Relaxed structures from a DFT study of the reaction SiHCl3* → SiHCl2* + Cl* on Si-terminated MnP-type RhSi(011) (axes b < a < c) precovered with 3.8 PF3 per nm²

They can include metastable forms and reference structures, such as a clean host or a free molecule. Learned potentials proposed many of the starting structures, and made any amorphous part.

A slab (F18P6Rh48Si48), relaxed in rev-vdW-DF2 with the first 48 atoms held:
120
Lattice="13.2151 0 0 -5.5688 11.9845 0 0 0 25" pbc="T T F"
Si 12.645 1.027 6
Si 5.431 1.414 6
Si 7.949 4.023 6
Si 0.735 4.41 6
Si 3.253 7.019 6
Si 9.255 7.406 6
Si -1.443 10.016 6
Si 4.559 10.403 6
Rh 10.353 0.718 6.726
Rh 1.421 2.201 6.726
Rh 5.657 3.714 6.726
Rh 9.94 5.197 6.726
Rh 0.961 6.71 6.726
Rh 5.244 8.194 6.726
Rh -3.735 9.707 6.726
Rh 0.548 11.19 6.726
Rh 3.475 0.243 6.992
Rh 7.711 1.756 6.992
Rh -1.221 3.239 6.992
Rh 3.015 4.752 6.992
Rh 7.298 6.235 6.992
Rh -1.681 7.748 6.992
Rh 2.602 9.231 6.992
Rh 6.838 10.744 6.992
Si 3.701 2.543 7.718
Si 9.702 2.93 7.718
Si -0.995 5.539 7.718
Si 5.006 5.926 7.718
Si 7.524 8.535 7.718
Si 0.31 8.922 7.718
Si 2.828 11.531 7.718
Si -4.386 11.918 7.718
Si 0.161 2.173 8.795
Si 6.162 2.559 8.795
Si 8.68 5.169 8.795
Si 1.466 5.556 8.795
Si 3.984 8.165 8.795
Si -3.23 8.552 8.795
Si -0.712 11.161 8.795
Si 5.289 11.548 8.795
Rh 6.848 0.35 9.521
Rh 11.084 1.863 9.521
Rh 2.152 3.346 9.521
Rh 6.388 4.859 9.521
Rh -2.544 6.343 9.521
Rh 1.692 7.856 9.521
Rh 5.975 9.339 9.521
Rh -3.004 10.852 9.521
Rh 4.221 1.4 9.734
Rh 8.456 2.916 9.735
Rh -0.479 4.402 9.732
Rh 3.748 5.914 9.733
Rh 8.034 7.396 9.73
Rh -0.942 8.904 9.732
Rh 3.337 10.389 9.739
Rh 7.58 11.9 9.724
Si 9.162 0.68 10.504
Si 1.928 1.086 10.47
Si 4.424 3.706 10.472
Si 10.413 4.101 10.499
Si -0.23 6.678 10.538
Si 5.711 7.089 10.519
Si 8.29 9.671 10.514
Si 1.016 10.082 10.536
Si 5.625 0.447 11.635
Si 11.704 0.777 11.608
Si 0.912 3.497 11.635
Si 7.025 3.766 11.606
Si 9.41 6.467 11.607
Si 4.716 9.443 11.62
Si -2.362 9.782 11.641
Si 2.305 6.787 11.65
Rh 7.76 1.561 12.217
Rh -1.404 3.191 12.208
Rh 7.123 6.169 12.224
Rh -1.657 7.584 12.248
Rh 6.855 10.552 12.229
Rh 3.323 0.17 12.275
Rh 3.012 4.603 12.269
Rh 2.431 9.17 12.262
Rh 0.699 1.177 12.478
Rh 5.013 2.623 12.481
Rh 9.163 4.149 12.819
Rh 4.501 7.159 12.828
Rh 8.871 8.589 12.803
Rh 4.205 11.595 12.819
Rh 0.319 5.596 12.868
Rh -0.173 10.2 12.853
Si 9.976 1.96 13.012
Si 2.707 2.351 13.015
Si 5.258 4.91 13.007
Si -2.019 5.355 12.964
Si 6.54 8.336 12.993
Si -4.163 10.972 13.003
Si 1.89 11.35 13.027
Si 0.538 7.959 13.078
P 8.362 4.039 14.9
P 9.271 8.053 14.924
P 4.865 11.261 14.908
P 0.388 4.891 14.991
P 3.969 7.142 14.991
P -0.566 10.714 14.997
F 7.342 2.894 15.294
F 11.589 0.216 15.443
F 9.926 6.688 15.419
F 1.411 3.812 15.532
F 5.424 9.904 15.513
F 0.437 11.825 15.546
F -0.909 4.233 15.627
F 7.566 5.228 15.578
F 3.287 5.866 15.637
F -1.873 11.379 15.588
F 3.032 8.231 15.659
F -2.991 9 15.755
F 8.062 8.073 15.945
F 5.17 7.233 16.012
F 9.404 3.797 16.061
F 0.594 5.994 16.103
F -0.305 9.651 16.138
F 3.817 11.564 16.056
